First-principles data

Calculations on orthorhombic GeHf4Si3 (Pmm2, No. 25) with HSE06 yield an average volume per atom of 20 Å3/atom.
Calculations on trigonal Ag2NaSe2Tl (P-3m1, No. 164) with PBEsol+D3(BJ) (remark: doubtful: it relaxed to a cell whose proportions differ from the given one's by over 8%) yield an average volume per atom of 21 Å3/atom.
With LDA, we obtain for MgZnCd2Te4 (Cm) (+1.5% biaxial strain in the (010) plane) an average volume per atom of 31 Å3/atom.
Calculations on tetragonal MgRhZr2 (P4mm, No. 99) (pressure: 6 GPa) with optB88-vdW yield an average volume per atom of 19 Å3/atom.
Calculations on B2 CaPd with HSE12 yield an average volume per atom of 22 Å3/atom.
With PET-OMAD-S+D3(BJ) (machine-learned potential), we obtain for monoclinic SSe3Sr6Te2 (C2/m, No. 12) an average volume per atom of 30 Å3/atom.
With PET-OMat-S (machine-learned potential), we obtain for Ag3Zn (I4/mmm) an average volume per atom of 17 Å3/atom.
Calculations on Ba2GaAl7 (P-4m2) with OFR2 yield an average volume per atom of 23 Å3/atom.
With PBEsol, we obtain for hexagonal Cu2Pt (P-62m, No. 189) an average volume per atom of 13 Å3/atom.
With rev-vdW-DF2, we obtain for hexagonal HfZr2 (P-6m2, No. 187) an average volume per atom of 23 Å3/atom.
Calculations on monoclinic AlInSi2Sr2Zn4 (C2, No. 5) with MACE-MPA-0 (machine-learned potential) yield an average volume per atom of 21 Å3/atom.
With PET-OMat-S (machine-learned potential), we obtain for orthorhombic AsCu3S2Se2 (Cmm2, No. 35) an average volume per atom of 20 Å3/atom.